Calculated properties

* 4H-silver: DFT (LDA) density of states within about 0.2 eV of the Fermi level 0.266 states/eV per atom, mean Fermi velocity 13.65 10⁵ m/s